Computed values

[rev-vdW-DF2] the reaction Cu(CH3C(O)CHC(CH2)O)* → Cu* + CH3C(O)CHC(CH2)O* on Cu(111): dTS(Cu-O), breaking bond = 2.58 Å, modulus of the imaginary harmonic frequency of the transition structure on a rigid slab = 46 cm-1, total net Bader charge of the adsorbed species in the TS geometry = -0.83 e, zero-point energy correction to the forward activation energy = -0.03 eV
[harmonic transition-state theory on optB88-vdW//rev-vdW-DF2] elementary step CH3CH(CH)CH3* → CH3CH(C)CH3* + H* on the Al-terminated (110) surface of γ-TiAl (remark: the same calculation in rev-vdW-DF2 missed its lab check on barriers): log10 of the forward rate constant in s⁻¹ at 200 °C = 10.1, log10 of the forward rate constant in s⁻¹ at 300 °C = 10.6, log10 of the forward rate constant in s⁻¹ at 400 °C = 11.1, log10 kb (s⁻¹ per site, unit coverages) at 300 °C = 5.7